Calculated properties

With r2SCAN, we obtain for La3WO6Cl3 (space group P63/m, no. 176) a quadrupole coupling size (Cl) of 6.55 MHz and a highest NQR line (Cl) of 3.41 MHz.
With r2SCAN, we obtain for NbPt6In (space group P4/mmm, no. 123) a quadrupole coupling size (In) of 50.3 MHz and a highest NQR line (In) of 8.39 MHz.